Computed values

Sn2Pd6Sc [C2/m] by DFT-r2SCAN => real part of the dielectric function at 633 nm -4.6, imaginary part of the dielectric constant at a wavelength of 633 nm 15
RhGa2Sn [Cmcm] by DFT-r2SCAN => real part of the dielectric function at 633 nm -1.8, imaginary part of the dielectric constant at a wavelength of 633 nm 28
BaZnGa2Sn [Imm2] by DFT-r2SCAN => real part of the dielectric function at 633 nm 0.09, imaginary part of the dielectric constant at a wavelength of 633 nm 23
NiPrSb2 [P4/nmm] by DFT-r2SCAN => real part of the dielectric function at 633 nm -0.46, imaginary part of the dielectric constant at a wavelength of 633 nm 10
Nb5Pt4Zn [P4/mmm] by DFT-r2SCAN => real part of the dielectric function at 633 nm -6.5, imaginary part of the dielectric constant at a wavelength of 633 nm 30
Hg2Pt [P4/mmm] by DFT-r2SCAN => real part of the dielectric function at 633 nm -3.5, imaginary part of the dielectric constant at a wavelength of 633 nm 10
IrRu5W2 [I4/mmm] by DFT-r2SCAN => real part of the dielectric function at 633 nm -4.5, imaginary part of the dielectric constant at a wavelength of 633 nm 41
Mo5NbTa6 [Cmmm] by DFT-r2SCAN => real part of the dielectric function at 633 nm -2.8, imaginary part of the dielectric constant at a wavelength of 633 nm 16
ZnCoCa2N [P4/mmm] by DFT-r2SCAN => real part of the dielectric function at 633 nm -3.0, imaginary part of the dielectric constant at a wavelength of 633 nm 9.3
Co2Fe [I4/mmm] by DFT-r2SCAN => real part of the dielectric function at 633 nm -6.3, imaginary part of the dielectric constant at a wavelength of 633 nm 25
GaZn5 [Amm2] by DFT-r2SCAN => real part of the dielectric function at 633 nm -22, imaginary part of the dielectric constant at a wavelength of 633 nm 53
Zr4InC2Bi [P-6m2] by DFT-r2SCAN => real part of the dielectric function at 633 nm 1.2, imaginary part of the dielectric constant at a wavelength of 633 nm 17
AuAg2Sb [I4/mmm] by DFT-r2SCAN => real part of the dielectric function at 633 nm -17, imaginary part of the dielectric constant at a wavelength of 633 nm 15
ZnPd3Sr2Ge4 [P-4m2] by DFT-r2SCAN => real part of the dielectric function at 633 nm -8.8, imaginary part of the dielectric constant at a wavelength of 633 nm 11
GaTa5Ge2 [I4/mcm] by DFT-r2SCAN => real part of the dielectric function at 633 nm 4.1, imaginary part of the dielectric constant at a wavelength of 633 nm 20
Ni3FeZr2 [R-3m] by DFT-r2SCAN => real part of the dielectric function at 633 nm -2.6, imaginary part of the dielectric constant at a wavelength of 633 nm 27
Ni4LaAs2 [R-3m] by DFT-r2SCAN => real part of the dielectric function at 633 nm 1.8, imaginary part of the dielectric constant at a wavelength of 633 nm 14
Sn2Ni2Ba [C2/m] by DFT-r2SCAN => real part of the dielectric function at 633 nm -2.9, imaginary part of the dielectric constant at a wavelength of 633 nm 12
Ti2VSi6 [C222] by DFT-r2SCAN => real part of the dielectric function at 633 nm 10, imaginary part of the dielectric constant at a wavelength of 633 nm 18
AlRh2Sr2 [Immm] by DFT-r2SCAN => real part of the dielectric function at 633 nm 0.23, imaginary part of the dielectric constant at a wavelength of 633 nm 12
CeCu2Zn3 [P6/mmm] by DFT-r2SCAN => real part of the dielectric function at 633 nm -11, imaginary part of the dielectric constant at a wavelength of 633 nm 16
PtFeO4 [I41md] by r2SCAN+U => real part of the dielectric function at 633 nm 6.3, imaginary part of the dielectric constant at a wavelength of 633 nm 2.6
Pd2LuSi2 [I4/mmm] by DFT-r2SCAN => real part of the dielectric function at 633 nm -5.6, imaginary part of the dielectric constant at a wavelength of 633 nm 12
Au3Cu12Ni [P4/mmm] by DFT-r2SCAN => real part of the dielectric function at 633 nm -12, imaginary part of the dielectric constant at a wavelength of 633 nm 12